DFT results

Compound & Case & Method & Remark & Passivation reaction energy (negative if exothermic) exchanging atoms with graphite and H2 molecules (Fermi level at mid-gap of Si) [eV] & Passivation energy with CH4, releasing 1/2 H2 (negative if exothermic, Fermi level at Si midgap) [eV] \\
\hline
Si_2O≡Si• dangling bond with added CH3, near the HfO2/Si(001) interface & distance from interface 1 0.5 Å, within Si, upper (001) face adjoining HfO2 & HSE06 & one site in one model; the site was built around H, so may be tight; a lower structure may be missing; not checked against measurements & -1.69 & -0.32 \\